Computed values

Q: What does r²SCAN give for Zr2VFe5B2 (space group #127)?
A: The quadrupole coupling size (V) is 1.49 MHz, the highest NQR line (V) is 0.319 MHz, the field gradient Vzz (B) is -0.13 ×10²¹ V/m², the field gradient's asymmetry (B) is 0.86, the quadrupole coupling size (B) is 0.130 MHz and the highest NQR line (B) is 0.072 MHz.

Task: estimate the r2SCAN+U result for NaNiP3O9 (space group R3).
Answer: quadrupole coupling size (Ni) 0.446 MHz, highest NQR line (Ni) 0.223 MHz, field gradient Vzz (P) -7.89 ×10²¹ V/m² and field gradient's asymmetry (P) 0.54

Task: estimate the r²SCAN result for TiNi2Al3 (space group #123).
Answer: quadrupole coupling size (Ni) 4.16 MHz and highest NQR line (Ni) 2.08 MHz

Q: What does r²SCAN give for CoGaAl2 (space group Cmcm)?
A: The quadrupole coupling size (Ga) is 36.0 MHz, the highest NQR line (Ga) is 18.7 MHz, the field gradient Vzz (Al) is -1.40 ×10²¹ V/m², the field gradient's asymmetry (Al) is 0.53, the quadrupole coupling size (Al) is 4.98 MHz and the highest NQR line (Al) is 1.42 MHz.